RbBi2IF6 (C2, No. 5) by r²SCAN+rVV10 → formation energy -2.5 eV atom⁻¹